Computed values

ScMgPS [Pnma], (101) surface; r²SCAN+rVV10; IP: 3.98 eV
rhombohedral manganese disulfide (MnS₂) [R3̄m], (0001) facet; r²SCAN+rVV10; IP: 5.94 eV